Simulation summary

HISS run on Fe on In's site near the interface of amorphous HfO2 on amorphous In2O3, 3.0 Å into the amorphous In2O3 from interface 1 (remark: one site in one model; a metastable level in HSE06; the glass itself may hold the carrier; includes a wider rearrangement of the stack; involves a charge at which the stack's own anions bond to each other) finished: transition level above valence band of amorphous In2O3 (+2/+1) = 2.64 eV